{"compound": "CdNa2Cs2P2", "space_group": "R-3m", "method": "PBEsol+D3(BJ)", "remark": "doubtful: it includes the strain energy of another functional's geometry", "heat of formation [eV per atom]": -0.3}
{"compound": "ZnCdK2F6", "space_group": "Fm-3m", "method": "G0W0+BSE", "589 nm refractive index with excitonic contributions included": 1.522}